DFT results

At the r²SCAN+rVV10 level, the etch step (*CH2)Si(CH3)3 + HF(g) → *CH3 + SiF(CH3)3(g) (HF breaking the last Si-C back bond) on α-cristobalite SiO2(101) at a single-silanol coverage of 4.9 groups/nm² (cell area 1.63 nm²) shows an interatomic distance between the newly bonded C and H atoms in the product of 1.09 Å.